rVV10 run on Ge2SSe3 (P-1) finished: heat of formation = -0.12 eV per atom
rMS-RPBEl run on zirconium disulfide (Pca21) finished: heat of formation = -1.39 eV per atom; vs observed: ZrS2 (P-3m1): formation enthalpy = -135.3 kcal/mol (298 K)
r2SCAN+rVV10 run on BaMnSn (P4/nmm) finished: heat of formation = -0.57 eV per atom
rVV10 run on NiCuS2 (P-4m2) finished: heat of formation = -0.22 eV per atom
r²SCAN run on Li4AgAu3Se4 (C2/m) (remark: doubtful: it relaxed to a cell whose proportions differ from the given one's by over 8%) finished: heat of formation = -0.73 eV per atom
HSE06 run on Hg5STe4 (R3m) (remark: doubtful: it includes the strain energy of another functional's geometry) finished: heat of formation = -0.25 eV per atom
rev-vdW-DF2 run on SrMg3Cd2 (P6/mmm) finished: heat of formation = -0.20 eV per atom
SevenNet-0 (machine-learned potential) run on MgHfIrIn (F-43m) finished: heat of formation = -0.37 eV per atom
PET-OMAD-S (machine-learned potential) run on SnPbGe4 (Imm2) finished: heat of formation = 0.12 eV per atom
PET-OMAD-S (machine-learned potential) run on Sr2Ir2GaGe (P4mm) finished: heat of formation = -0.56 eV per atom
MACE-MPA-0 (machine-learned potential) run on La2AgSi (Fm-3m) finished: heat of formation = -0.44 eV per atom
LDA run on Ga2Al2PAs3 (R3m) finished: heat of formation = -0.43 eV per atom